At the r2SCAN meta-GGA level, tetragonal AlBiMgS4 [P4/nnc] shows a total (electronic + ionic) dielectric constant of 26.0.